First-principles data

r2SCAN predicts that Sc4FeIr3 (I4/mmm) has a cell volume per atom of 16.6 Å³ per atom.